First-principles data

With RPBE//r2SCAN+rVV10, we obtain for the removal of one surface atom as H2O(g) on initially bare (111)-oriented Cu₂O after a surface uptake of 2.4 × 10¹⁴ HCl/cm² (1.24 nm² surface cell) (remark: not checked against measurements; a rebuilt layer, which a real surface needn't reach; an upper bound) a lowest-energy removal cost among the sites examined, any ligands taken off the surface of 0.53 eV.